Simulation summary

the Σ67 (776)[1-10] symmetric tilt grain boundary in bcc W was studied in DFT-PBEsol (remark: the same calculation in r2SCAN missed its lab check), where its grain boundary energy equals 2.596 J/m^2.
the Σ31 (7-32)[11-2] symmetric tilt grain boundary in fcc Cu was studied in RPBE (remark: the same calculation in r2SCAN missed its lab check; a lower structure may exist; may depend on the cell's size), where its grain boundary energy equals 0.646 J/m^2.